{"formula": "tetragonal HfTiMoRh", "sg": "P4mm, No. 99", "xc": "r2SCAN meta-GGA", "ωp [eV]": 4.45, "Fermi velocity vF (rms) [×10⁵ m/s]": 3.99, "figure of merit ρ0λ [×10⁻¹⁶ Ω m²]": 11.1, "ħω_p,min [eV]": 4.07, "maximum plasma frequency [eV]": 4.63, "resistivity scaling figure of merit ρλ for the best axis [×10⁻¹⁶ Ω m²]": 10.1}
{"formula": "tetragonal Y2TiZnAs2O2", "sg": "P-4m2, No. 115", "xc": "r2SCAN meta-GGA", "average Bader volume per Y atom [Å^3]": 13.9, "average Bader volume per Ti atom [Å^3]": 11.6, "average Bader volume per Zn atom [Å^3]": 15.1, "average Bader volume per As atom [Å^3]": 28.6, "average Bader volume per O atom [Å^3]": 13.1}
{"formula": "monoclinic C6H6Cl2N2OPd", "sg": "P21/c, No. 14", "xc": "r2SCAN+rVV10", "⟨q_Bader⟩(Pd) [e]": 0.79, "⟨q_Bader⟩(C) [e]": 0.27, "⟨q_Bader⟩(O) [e]": -0.72, "⟨q_Bader⟩(N) [e]": -0.92, "⟨q_Bader⟩(H) [e]": 0.21, "⟨q_Bader⟩(Cl) [e]": -0.56}
{"formula": "hexagonal Ca3MgAl3Ge2", "sg": "P-62m, No. 189", "xc": "r2SCAN meta-GGA", "average Bader volume per Ca atom [Å^3]": 14.4, "average Bader volume per Mg atom [Å^3]": 8.4, "average Bader volume per Al atom [Å^3]": 26.0, "average Bader volume per Ge atom [Å^3]": 34.5}
{"formula": "orthorhombic La3Pd2Zn2Si4", "sg": "Immm, No. 71", "xc": "r2SCAN meta-GGA", "colour parameter L*": 73, "color coordinate a*": -2, "b*": 2, "C* (CIELAB color)": 3}
{"formula": "Rb2AgLuI6", "sg": "Fm-3m", "xc": "r2SCAN+rVV10 shifted to the HSE06 gap", "static index of refraction (electronic only)": 2.01, "optical permittivity ε_opt": 4.05, "refractive index at 589 nm": 2.10, "reciprocal dispersive power": 16, "E_onset (direct absorption, α = 1/μm) [eV]": 3.67, "computed absorption onset energy minus bandgap [eV]": 0.42}
{"formula": "monoclinic La2Zr3Sn4", "sg": "P21/c, No. 14", "xc": "r2SCAN meta-GGA", "Vzz(La) [×10²¹ V/m²]": 4.94, "quadrupole asymmetry parameter for lanthanum": 0.54, "La NQCC (absolute value) [MHz]": 24.6, "highest nuclear quadrupole resonance frequency of lanthanum [MHz]": 5.12}
{"formula": "Li4RhOsO6", "sg": "C2", "xc": "r2SCAN meta-GGA", "largest local spin moment inside an integration sphere [μB]": 1.37}
{"formula": "monoclinic C10H8O6Zn", "sg": "C2/c, No. 15", "xc": "r2SCAN+rVV10", "ΔE_hull [meV/atom]": 234, "atomization energy per atom [eV/atom]": 5.09, "density [g/cm³]": 1.92}
{"formula": "tetragonal SrPd2GeAs", "sg": "I4mm, No. 107", "xc": "r2SCAN meta-GGA", "ΔHf [eV/atom]": -0.80}
{"formula": "monoclinic K3Sr2SbO6", "sg": "C2/m, No. 12", "xc": "r2SCAN meta-GGA", "effective mass mn* for electrons 6° away from [101] [m₀]": 0.43, "effective mass mn* for electrons 3° away from [10−1] [m₀]": 0.45, "electron mass parallel to the b-axis [m₀]": 0.46}
{"formula": "tetragonal Ca5MgGa4", "sg": "P4/mmm, No. 123", "xc": "r2SCAN meta-GGA", "interband contribution to ε2 at 3 eV": 7.2, "interband contribution to ε2 at 5 eV": 3.9}